DFT results

Q: What does r2SCAN give for an In atom (bonded to 6 O; 3.29 Å from the defect) at interstitial H (charge -1; as H on metal; nearest metals Ga at 1.7 Å, Zn at 1.7 Å, Ga at 3.0 Å, In at 3.3 Å and Ga at 3.4 Å) in amorphous-phase InGaZnO4 (remark: such values missed their lab check, which had only other elements; a learned potential made the glass; the structure isn't a minimum in HSE06; usually not the lowest form at this charge)?
A: The ¹¹⁵In quadrupolar coupling constant C_Q is 126 MHz and the EFG asymmetry parameter η is 0.21.

Q: What does r2SCAN give for an In atom (bonded to 6 O; 3.72 Å from the defect) at interstitial H (charge -1; as H on metal; nearest metals Zn at 1.7 Å, In at 2.3 Å, In at 2.4 Å, In at 2.5 Å and In at 3.0 Å) in amorphous In-Ga-Zn oxide (In:Ga:Zn = 4:1:1) (remark: such values missed their lab check, which had only other elements; a learned potential made the glass; usually not the lowest form at this charge; includes a lasting rearrangement of the glass; the sign means little, as η is near 1)?
A: The ¹¹⁵In quadrupolar coupling constant C_Q is -105 MHz and the EFG asymmetry parameter η is 0.99.

Q: What does r2SCAN with semicore states give for an In atom (bonded to 5 O at 2.04 to 2.26 Å) in amorphous In-Ga-Zn-O (In:Ga:Zn = 4:2:3) (sample 1, generated by quenching, no defect introduced) (remark: such values missed their lab check, which had only other elements; a learned potential made the glass)?
A: The ¹¹⁵In quadrupolar coupling constant C_Q is -346 MHz.

Q: What does r2SCAN give for an In atom (bonded to 6 O at 2.12 to 2.28 Å) in amorphous-phase In2O3 (sample 4, generated by quenching, no defect introduced) (remark: such values missed their lab check, which had only other elements; a learned potential made the glass)?
A: The ¹¹⁵In quadrupolar coupling constant C_Q is -142 MHz and the EFG asymmetry parameter η is 0.28.

Q: What does HSE06 on r2SCAN geometries give for an In atom (bonded to 5 O; 2.68 Å from the defect) at interstitial H (charge +1; as a hydroxyl; nearest metals Zn at 2.5 Å, In at 2.7 Å, In at 2.8 Å, In at 3.2 Å and In at 3.2 Å) in amorphous In-Ga-Zn-O (In:Ga:Zn = 2:1:1) (remark: such values missed their lab check, which had only other elements; a learned potential made the glass)?
A: The ¹¹⁵In quadrupolar coupling constant C_Q is -191 MHz.